{"compound": "T-phase (P42/nmc) ZrO2 (112) film with 8 layers of metal ions and vacuum on both sides", "system": "indices defined for lattice constants 3.6, 3.6, 5.2 Å, nothing adsorbed", "method": "r²SCAN+rVV10", "remark": "not checked against measurements; it may have no barrier to the lower form; only metastable", "effective coordination number in cation layer 1 (counted from the surface, mean of both faces)": 5.0, "effective coordination number in cation layer 2 (counted from the surface, mean of both faces)": 6.7, "effective coordination number in cation layer 3 (counted from the surface, mean of both faces)": 6.8, "effective coordination number in cation layer 4 (counted from the surface, mean of both faces)": 7.0}
{"compound": "gas-phase reaction Sn(OEt)4 + H2O → Sn(OH)(OEt)3 + EtOH", "method": "ωB97M(2)//PBE0-D3(BJ)", "remark": "not checked against measurements", "reaction enthalpy at 298 K [kJ/mol]": 6.2}
{"compound": "SiCl4 on InP(100)-(2×2) whose top layer is P dimers, each capped by one H", "system": "coverage 0.72 per nm², reacted: split into SiCl3 (on P) and Cl (on In), 1 Si-Cl bond opened", "method": "ωB97M-V//r²SCAN+rVV10", "remark": "not checked against measurements; other products may be lower", "reactive adsorption energy from the gas (negative if exothermic) [eV]": -0.79}
{"compound": "isolated neutral Mg–Mn atom pair", "system": "vs. Ecm, classical scattering on the repulsive part of V(r), lowest state found", "method": "scalar-relativistic r²SCAN", "remark": "not checked against measurements", "momentum-transfer cross section (at 100 eV) [Å²]": 2.95, "momentum-transfer cross section (at 300 eV) [Å²]": 1.64, "momentum-transfer cross section (at 1000 eV) [Å²]": 0.744, "momentum-transfer cross section (at 3000 eV) [Å²]": 0.340}
{"compound": "CH2C(O)O* + O* -> CHC(O)O* + OH* on Mo (321)", "method": "non-spin-polarized r²SCAN+rVV10//rev-vdW-DF2 in VASP", "remark": "the same calculation in rev-vdW-DF2 missed its lab check; these minima needn't be the lowest", "forward barrier from the local minimum just before the transition state [eV]": 1.226, "reverse barrier from the local minimum just after the transition state [eV]": 0.560}
{"compound": "the gas-phase ligand exchange Ru(EtCp)2 + AlCl3 → Ru(EtCp)Cl + Al(EtCp)Cl2", "method": "ωB97X-D3(BJ)", "Ru-Cl distance (new bond in the first product) [Å]": 2.26, "Ru-Cl Mayer bond order (new bond in the first product)": 0.87, "Hirshfeld charge on the Ru in the first product [e]": 0.32, "Al-C distance (new bond in the second product) [Å]": 2.18, "Al-C Mayer bond order (new bond in the second product)": 2.16, "Hirshfeld charge on the Al in the second product [e]": 0.45}
{"compound": "Ta", "space_group": "Im-3m, cubic", "system": "free-standing (110) slab, 0.23 nm thick,, 1-atom-thick layer", "method": "RPBE on rescaled r²SCAN geometries", "remark": "not checked against measurements", "excess energy over the bulk crystal (0 K) [eV/atom]": 2.768, "excess energy per nominal surface area (0 K) [J/m²]": 2.81}
{"compound": "diamond cubic Si", "space_group": "Fd-3m, cubic", "system": "substitutional Al atom adjacent to a substitutional Pt atom (AlSi–PtSi), charge 0, spin 1/2, about C1 symmetry, nucleus: Si with 3 Si at 2.34 to 2.36 Å and 1 Al at 2.43 Å, 6.07 Å from the atom with the most spin", "method": "r²SCAN on HSE06 geometries", "net spin on the atom (in its Voronoi cell) [electrons]": 0.046}
{"compound": "beta-Si3N4", "system": "Ir-for-Si substitution (IrSi), total spin moment of 1 μB in the -4 charge state and 0 μB in the -5 charge state", "method": "DD-r²SCAN", "remark": "an unsure charge correction; such values missed their lab check", "relaxation energy (charge -4, from the geometry of charge -5) [eV]": 0.80, "Huang Rhys factor (charge -4, from the geometry of charge -5)": 18, "effective phonon energy (charge -4, along the -4/-5 configuration coordinate) [meV]": 35, "relaxation energy (charge -5, from the geometry of charge -4) [eV]": 0.84, "Huang Rhys factor (charge -5, from the geometry of charge -4)": 19, "effective phonon energy (charge -5, along the -4/-5 configuration coordinate) [meV]": 37}
{"compound": "gaseous FeI(CO)", "system": "name: carbonyliodoiron", "method": "ωB97M-V//ωB97X-D3(BJ)", "I 5p share of the orbital emptied by vertical ionization [%]": 44, "Fe 3d share of the orbital emptied by vertical ionization [%]": 43, "C 2p share of the orbital emptied by vertical ionization [%]": 7, "O 2p share of the orbital emptied by vertical ionization [%]": 5, "root-mean-square radius of the orbital emptied by vertical ionization [Å]": 2.0}
{"compound": "4H-SiC", "system": "C on the Si site adjacent to Si on the C site (CSi–SiC), 4H polytype, charge 0, Cs symmetry, atom: the defect's Si, with 1 C and 3 Si as neighbours", "method": "r²SCAN", "on-site force constant (stiffest axis, with all other atoms held) [eV/Å²]": 30.2, "on-site force constant (middle axis, with all other atoms held) [eV/Å²]": 24.9, "on-site force constant (softest axis, with all other atoms held) [eV/Å²]": 24.8}
{"compound": "Li2PdIn", "space_group": "F-43m, cubic", "method": "r²SCAN+SOC", "remark": "not checked against measurements", "ballistic conductance per area (across the (001) plane) [×10¹⁵ S/m²]": 0.845, "ballistic conductance per area (across the (110) plane) [×10¹⁵ S/m²]": 0.807, "ballistic conductance per area (across the (111) plane) [×10¹⁵ S/m²]": 0.831, "ballistic conductance per area (mean over all planes) [×10¹⁵ S/m²]": 0.826}
{"compound": "AlN", "space_group": "P63mc", "system": "ordered alloy with Y on 1 of 8 Al sites, wurtzite structure, neutral Al7YN8 cell of symmetry P3m1, in shear on (10-10) along [-12-10], other stresses relaxed", "method": "PBEsol", "remark": "not checked against measurements; earlier instabilities weren't tested", "ideal shear strength (first peak of the true stress) [GPa]": 11.5, "engineering shear strain at the peak stress [%]": 24.5, "change in the ideal shear strength from the pure host's [%]": -31.7}
{"compound": "pristine Ru(0001)", "system": "tetrakis(tert-butoxo)hafnium adsorbed on a full inhibitor layer of (dimethylamino)trimethylsilane (bound by SiMe3(NMe2) → SiC5H14N* + ½ H2; 1.9 per nm²), less one molecule per cell,, 1.57 nm² of surface per supercell", "method": "r²SCAN+rVV10", "remark": "the inhibitors move aside, over an unknown barrier", "shortest distance from the molecule's H to the surface's Ru [Å]": 2.22, "height of the precursor's Hf above the undisturbed layer's top heavy atom [Å]": 1.7, "net Bader charge of the adsorbed molecule [e]": -0.10}
{"compound": "GaN in the B4 (wurtzite) structure", "system": "(0001) film, εxx = εyy = +3%, lowest unconstrained switching pathway found, 48 f.u. switched", "method": "LDA", "remark": "not checked against measurements", "switching barrier [meV per formula unit]": 107.8}
{"compound": "SrCuP", "space_group": "P63/mmc, hexagonal", "system": "geometry optimized at the r²SCAN level", "method": "r²SCAN+SOC + Boltzmann transport with a constant mean free path", "remark": "not checked against measurements; its Fermi surface is small, so slight doping could change this greatly; it has a gap, or nearly one, in some functional, so may be no metal", "transverse orbital magnetoresistance Δρ/ρ (averaged over three axes, with field times mean free path at 100 T nm) [%]": 3.6, "transverse orbital magnetoresistance Δρ/ρ (averaged over three axes, with field times mean free path at 1000 T nm) [%]": 220, "longitudinal orbital magnetoresistance Δρ/ρ (averaged over three axes, with field times mean free path at 100 T nm) [%]": 0.12, "longitudinal orbital magnetoresistance Δρ/ρ (averaged over three axes, with field times mean free path at 1000 T nm) [%]": 1.8}
{"compound": "extra H atom at an interstitial site in a stack of monoclinic HfO2(001) between Ti3AlC(001) electrodes", "system": "interface #1, 1.8 Å from the electrode's outermost atomic layer, 7.5×10¹³/cm²", "method": "LAK", "remark": "one site in one model; only its sign was checked against measurements", "shift of the electron barrier (positive if the effective work function rises) [eV]": 0.03}
{"compound": "fragmentation of surface-bound Al(N(CH3)2)(CH3O) into Al(CH3O) and N(CH3)2 adsorbates on the aluminum-terminated (110) facet of Al3Ta", "method": "r²SCAN+rVV10//rev-vdW-DF2", "remark": "the same calculation in rev-vdW-DF2 missed its lab check", "activation barrier from the adsorbed reactant [eV]": 1.16}
{"compound": "thermal ALD of Rh on Rh(111) from Rh(cod)Cp, then CH3CH2I, then H2", "system": "doses: 10 Pa for 2 s then 100 Pa for 10 s then 100 Pa for 10 s, with 5 s purges, cod: 1,5-cyclooctadiene", "method": "a mean-field microkinetic model on rev-vdW-DF2 (worse than guessing on published processes)", "remark": "this model missed its lab check; the model has no sink for the precursor's carbon, so any that stays limits growth; no growth of Rh; that may be false, as this functional puts deposition too far uphill", "net Rh growth per cycle (100 °C) [atoms/nm²]": 0.00}
{"compound": "bare Cu(111)", "system": "reaction C2H5S* + H2O → EtSH + OH* at a full inhibitor layer of ethanethiol (bound by EtSH → C2H5S* + ½ H2; 6.1 per nm²), 1.48 nm² cell, gas at 10 Pa", "method": "transition-state theory on rev-vdW-DF2//r²SCAN+rVV10", "remark": "r2SCAN+rVV10 missed its lab check on layers' densities and losses; a lower path may exist", "log10 of the net rate per site in s⁻¹, ignoring competing reactions (150 °C)": -13.8, "log10 of the net rate per site in s⁻¹, ignoring competing reactions (250 °C)": -10.1, "log10 of the net rate per site in s⁻¹, ignoring competing reactions (350 °C)": -7.7, "log10 of the net rate per site in s⁻¹, ignoring competing reactions (450 °C)": -6.0}
{"compound": "L10 PdCd", "system": "(101) single crystal, in-plane transport perpendicular to [010], fully diffuse surface scattering (p = 0)", "method": "r²SCAN + a Boltzmann size-effect model", "remark": "not checked against measurements; its bulk resistivity comes from a calculation that missed its lab check", "thin-film resistivity at 295 K (5 nm thick) [μΩ cm]": 9.18, "thin-film resistivity at 295 K (10 nm thick) [μΩ cm]": 6.42, "thin-film resistivity at 295 K (20 nm thick) [μΩ cm]": 4.81}
{"compound": "a-InGaZnO4 model prepared by cooling at 3 K/ps", "system": "O atom (bonded to 1 In and 3 Zn at 1.98 to 2.14 Å), sample 1, generated by quenching, no defect introduced", "method": "r²SCAN with semicore states", "remark": "such values missed their lab check; a learned potential made the glass", "quadrupole coupling C_Q of ¹⁷O [MHz]": -1.53}
{"compound": "an O vacancy in amorphous In-Ga-Zn oxide (In:Ga:Zn = 1:1:4)", "system": "156-atom sample no. 2", "method": "DD-PBE0 + transition-state theory with r²SCAN prefactors", "remark": "a learned potential made the glass; not checked against measurements; corrected for the glass's own relaxation", "activation energy of the defect's diffusivity (charge +2, 100 to 400 °C) [eV]": 1.57, "log10 of the diffusivity's Arrhenius prefactor in cm²/s (charge +2, 100 to 400 °C)": 0.8}
{"compound": "Cu2O(100) with bridging OH at an areal density of 5.6/nm², standing in for copper's native oxide", "system": "reaction Ru(tmm)(CO)3 → Ru(tmm)(CO)2* + CO (Ru(tmm)(CO)3 = tricarbonyl(trimethylenemethane)ruthenium) at a full inhibitor layer of aniline (bound by aniline + OH* → C6H6N* + H2O; 4.2 per nm²), less one molecule per cell,, A = 1.43 nm², P = 10 Pa", "method": "transition-state theory on optB88-vdW//r²SCAN+rVV10", "remark": "not checked against measurements; from a constrained structure, not a true saddle; with estimated vibrations", "Arrhenius activation energy of the reaction from the adsorbed state (250 °C) [eV]": 1.91, "log10 of the rate constant of the reaction from the adsorbed state in s⁻¹ (250 °C)": -6.0, "log10 of the reverse rate constant in s⁻¹ (250 °C)": 12.0, "log10 of the reaction probability per collision (250 °C)": -16.6}
{"compound": "Al(N(CH3)2)Br* → AlBr* + N(CH3)2* on the Al/Sc-terminated Al3Sc(111) surface", "method": "rev-vdW-DF2", "remark": "this method puts whole depositions too far uphill", "reaction energy (each species adsorbed separately) [eV]": 0.36}
{"compound": "Ba2Bi3", "space_group": "Immm, orthorhombic", "system": "structure optimized with r2SCAN, axes chosen so that c > b > a", "method": "r²SCAN", "remark": "without dispersion, so weakly bound layers or chains may lie too far apart", "ballistic conductance per area (across the (111) plane) [×10¹⁵ S/m²]": 0.288}
{"compound": "fluorinated bixbyite Y2O3(111), with 3.1 bridging F per nm²", "system": "etch step *YF2 + *O + HF(g) + H2O(g) → *YF2-F + *O-H + H2O(g) (HF splitting its H-F bond over YF2 and O, with H2O as the proton's relay), 1.94 nm² cell", "method": "r²SCAN+rVV10", "remark": "not checked against measurements", "co-adsorption energy of both molecules before reaction (negative if bound) [eV]": -2.04, "reaction energy (from the separated reactants to the separated products) [eV]": -1.67, "reaction energy (from the separated reactants to the separated products, at the best site found) [eV]": -1.78, "reaction energy (from the separated reactants to the adsorbed products, before desorption) [eV]": -2.82, "desorption energy of the gaseous product [eV]": 1.15}
{"compound": "vapor-phase oxidative addition (OA) step Rh(CH2CHCH2)(CO)2 + NH3 → RhH(CH2CHCH2)(NH2)(CO)2", "method": "CCSD(T)//ωB97X-D3(BJ)", "remark": "the same calculation in ωB97M-V missed its lab check on activation energies; its basis overbinds saddles with such heavy atoms, so the barrier is probably too low", "activation enthalpy at 298 K (from separated reactants, singlet path) [kJ/mol]": 161.5}
{"compound": "non-crystalline HfO2 with 6.7 surface OH groups per square nanometer", "system": "reaction O-H* + Ru(EtCp)2 → O-Ru(EtCp)* + EtCpH (Ru(EtCp)2 = bis(ethylcyclopentadienyl)ruthenium) at a full inhibitor layer of acetylacetone (enol) (bound by Hacac + OH* → C5H7O2* + H2O; 3.3 per nm²), A = 1.19 nm², P = 10 Pa", "method": "transition-state theory on optB88-vdW//r²SCAN+rVV10", "remark": "not checked against measurements; a higher saddle may lie on the way; a surface atom is drawn up, over an unknown barrier; an unconfirmed saddle; crowded by its periodic images; one patch of a glass that a learned potential made; with estimated vibrations", "Arrhenius activation energy of the reaction from the adsorbed state (250 °C) [eV]": 3.98, "log10 of the rate constant of the reaction from the adsorbed state in s⁻¹ (250 °C)": -25.8}
{"compound": "step NH2* + O* → NH* + OH* on the Si-terminated (112) facet of the tetragonal phase of MoSi2", "method": "optB88-vdW//rev-vdW-DF2", "remark": "not checked against measurements", "reaction energy (each species adsorbed separately) [eV]": 0.00}
{"compound": "the gas-phase reaction SiH2(NHMe2) → SiH2 + HNMe2", "method": "a collision-limit estimate on CCSD(T)//PBE0-D3(BJ)", "remark": "not checked against measurements", "log10 of an upper bound on the high-pressure rate constant in s⁻¹ (200 °C)": 2.7, "log10 of an upper bound on the high-pressure rate constant in s⁻¹ (300 °C)": 5.4, "log10 of an upper bound on the high-pressure rate constant in s⁻¹ (400 °C)": 7.2}
{"compound": "Re atom inserted into amorphous Ru50Ta50", "system": "relaxed from the largest voids, site-averaged", "method": "PBEsol on r²SCAN geometries", "remark": "the same calculation in r2SCAN missed its lab check; a learned potential made the glass; single hops understate the barrier to diffusion", "barrier of the easiest single hop [eV]": 1.48}